Calculated properties

Calculations on orthorhombic SiI2 (Pnma) with r2SCAN+rVV10 yield a chain–chain binding energy E_bind of 168 meV/Å.

With r2SCAN+rVV10, we obtain for α-SeO2 a chain–chain binding energy E_bind of 356 meV/Å and a dispersion-uncorrected chain binding energy E_b of 267 meV/Å.

Calculations on hexagonal YCl3 (P6_3/mmc) with r2SCAN+D4 yield a chain–chain binding energy E_bind of 61 meV/Å.